monoclinic HfO2 (P21/c), O vacancy defect neighboring a Ba-for-Hf substitution, charge -3, spin 1/2, on the O site with 3 Hf at a mean 2.08 Å, about C1 symmetry, nucleus: Ba with 7 O at 2.39 to 3.08 Å, part of the defect, 3.39 Å from the atom with the most spin by DFT-HSE06 (remark: the isotropic part lacks core polarization) => isotropic ¹³⁷Ba hyperfine coupling a -4.59 MHz, anisotropic ¹³⁷Ba hyperfine parameter b (A∥ = a + 2b) 7.89 MHz